Computed values

We ran rev-vdW-DF2 on RuIr (No. 164) ((0001) plane strained biaxially by -1%) (remark: doubtful: the average over energy may be far from the value at the Fermi level itself, and can even change the other way) and found that its density of states within about 0.2 eV of the Fermi energy is 0.891 states/eV per atom.

We ran LDA on Ca₂LaInSi (No. 107) and found that its density of states within about 0.2 eV of the Fermi energy is 1.070 states/eV per atom.

We ran rSCAN on CuAg (No. 51) (in the AgAu lattice) and found that its density of states within about 0.2 eV of the Fermi energy is 0.324 states/eV per atom.

When FeI₄ (No. 121) is calculated with SOGGA11, the density of states within about 0.2 eV of the Fermi energy is 0.828 states/eV per atom, the spin polarization near the Fermi level is 96.72 % and the largest local spin magnetic moment μ_spin is 3.192 Bohr magnetons.

We ran HISS on YScTi₂V₂Ir₄ (No. 21) ((001) plane strained biaxially by -4.5%) and found that its density of states within about 0.2 eV of the Fermi energy is 0.362 states/eV per atom, its strain energy is 67.11 meV per atom and its half-trace of the in-plane stress tensor (compression negative) is -13.42 GPa.

When Sc5Zn4Al (P4/mmm) is calculated with r2SCAN, the density of states within about 0.2 eV of the Fermi energy is 0.703 states/eV per atom, the VRH shear modulus G is 50.55 GPa, the aggregate Young's modulus Y (VRH) is 125.8 GPa, the elastic constant C11 is 119.0 GPa, the elastic constant C12 is 60.93 GPa and the elastic constant C13 is 67.04 GPa.

When NaAlSi (No. 129) ((001) plane strained biaxially by -1%) is calculated with PBEsol, the density of states within about 0.2 eV of the Fermi energy is 0.156 states/eV per atom, the strain energy is 1.782 meV per atom and the half-trace of the in-plane stress tensor (compression negative) is -1.171 GPa.

When CoNiCuAl₂ (No. 156) is calculated with r2SCAN, the density of states within about 0.2 eV of the Fermi energy is 0.539 states/eV per atom.

When MnCr₃Ga₄ (No. 123) is calculated with rMS-RPBEl, the density of states within about 0.2 eV of the Fermi energy is 0.458 states/eV per atom, the spin polarization near the Fermi level is -53.20 % and the largest local spin magnetic moment μ_spin is 2.657 Bohr magnetons.

We ran HSE06 on La₄WAs₂Te (No. 10) (remark: doubtful: the run may have ended in a false, metastable or unconverged electronic or spin state) and found that its density of states within about 0.2 eV of the Fermi energy is 0.643 states/eV per atom.

When Co₅Ni (No. 65) is calculated with r2SCAN, the density of states within about 0.2 eV of the Fermi energy is 0.911 states/eV per atom, the spin polarization near the Fermi level is -70.56 % and the largest local spin magnetic moment μ_spin is 1.943 Bohr magnetons.

When LuSnO (No. 129) is calculated with PBEsol+SOC, the density of states within about 0.2 eV of the Fermi energy is 0.195 states/eV per atom.

We ran vdW-DF-cx on Hf₃S₂Te₄ (No. 156) and found that its density of states within about 0.2 eV of the Fermi energy is 0.192 states/eV per atom.

When TiMnPtIn (F-43m) is calculated with rSCAN (remark: doubtful), the density of states within about 0.2 eV of the Fermi energy is 1.155 states/eV per atom, the ⟨vF⟩ is 2.699 10⁵ m/s, the spin polarization near the Fermi level is -58.27 % and the largest local spin magnetic moment μ_spin is 3.500 Bohr magnetons.

When CuSbS (No. 31) is calculated with PBEsol, the density of states within about 0.2 eV of the Fermi energy is 0.345 states/eV per atom.

When Sn3MgS4 (Pm-3m) is calculated with LDA+SOC, the density of states within about 0.2 eV of the Fermi energy is 0.086 states/eV per atom.

When LaPt2Ga2 (P4/nmm) is calculated with LDA, the density of states within about 0.2 eV of the Fermi energy is 0.748 states/eV per atom.

We ran MS0 on CaTiN₂ (No. 141) and found that its density of states within about 0.2 eV of the Fermi energy is 0.018 states/eV per atom.

When EuPt₄Ag (No. 216) is calculated with LDA (VWN) (remark: not the ground state; doubtful), the density of states within about 0.2 eV of the Fermi energy is 1.616 states/eV per atom.

When CaSc₂FeS₆ (No. 148) is calculated with PBEsol, the density of states within about 0.2 eV of the Fermi energy is 0.528 states/eV per atom, the spin polarization near the Fermi level is -78.50 % and the largest local spin magnetic moment μ_spin is 1.461 Bohr magnetons.

We ran HSE12 on WRu₂Zn (No. 123) and found that its density of states within about 0.2 eV of the Fermi energy is 0.313 states/eV per atom, its ⟨vF⟩ is 4.225 10⁵ m/s, its VRH shear modulus G is 117.0 GPa, its aggregate Young's modulus Y (VRH) is 303.1 GPa, its elastic constant C11 is 392.7 GPa and its elastic constant C12 is 236.4 GPa.

We ran LDA on Ba₂SbGeAs (No. 11) (in the Ba₂SbSnAs lattice) (remark: doubtful) and found that its density of states within about 0.2 eV of the Fermi energy is 0.131 states/eV per atom.

When Al2AgCu4 (R3m) is calculated with PBEsol, the density of states within about 0.2 eV of the Fermi energy is 0.273 states/eV per atom.

When Mg4Sc5Ni (P4/mmm) (+2% uniaxial strain along [001], other dimensions held) is calculated with vdW-DF-C09, the density of states within about 0.2 eV of the Fermi energy is 1.024 states/eV per atom, the strain energy is 1.903 meV per atom and the uniaxial stress σ (positive in tension) is 1.381 GPa.

We ran WC on Co2Ag3Al3 (P4/mmm) and found that its density of states within about 0.2 eV of the Fermi energy is 0.473 states/eV per atom, its spin polarization near the Fermi level is 2.08 % and its largest local spin magnetic moment μ_spin is 0.514 Bohr magnetons.

When PtNi2Ge (I-4m2) is calculated with r2SCAN, the density of states within about 0.2 eV of the Fermi energy is 0.685 states/eV per atom and the ⟨vF⟩ is 3.791 10⁵ m/s.

We ran HSE06 on BaPbIrGe2 (I4mm) and found that its density of states within about 0.2 eV of the Fermi energy is 0.289 states/eV per atom, its VRH shear modulus G is 42.16 GPa, its aggregate Young's modulus Y (VRH) is 108.4 GPa, its elastic constant C11 is 159.7 GPa, its elastic constant C12 is 44.39 GPa and its elastic constant C13 is 51.53 GPa.

We ran r2SCAN on Hf₄Pt₃Pd (No. 6) and found that its density of states within about 0.2 eV of the Fermi energy is 0.458 states/eV per atom, its VRH shear modulus G is 57.87 GPa, its aggregate Young's modulus Y (VRH) is 157.0 GPa, its Poisson's ratio νH in the Hill approximation is 0.357, its isotropic aggregate VP is 4.069 km s⁻¹ and its transverse elastic wave velocity in the polycrystal is 1.921 km s⁻¹.

We ran SCAN on Ni₄AuIn (No. 12) (at a pressure of 2.5 GPa) and found that its density of states within about 0.2 eV of the Fermi energy is 1.194 states/eV per atom.

When CrPt4Ni3 (I4/mmm) is calculated with TM, the density of states within about 0.2 eV of the Fermi energy is 1.135 states/eV per atom, the spin polarization near the Fermi level is -14.44 % and the largest local spin magnetic moment μ_spin is 2.315 Bohr magnetons.

When Ru2Hf2C3 (C2/m) (on the lattice of Cr2Hf2C3) is calculated with PBEsol, the density of states within about 0.2 eV of the Fermi energy is 0.519 states/eV per atom.

We ran HSE06 on IrCo₂Cu₂Al (No. 44) and found that its density of states within about 0.2 eV of the Fermi energy is 0.286 states/eV per atom, its spin polarization near the Fermi level is -9.89 % and its largest local spin magnetic moment μ_spin is 2.182 Bohr magnetons.